{"compound": "Ti4Ni3Pt3", "space_group": "Amm2", "system": "1 + 1 superlattice", "method": "r2SCAN-L", "average DOS within approximately ±0.4 eV of the Fermi level [states/eV per atom]": 0.717}
{"compound": "W4Cr", "space_group": "R-3m", "method": "OFR2", "average DOS within approximately ±0.4 eV of the Fermi level [states/eV per atom]": 0.574}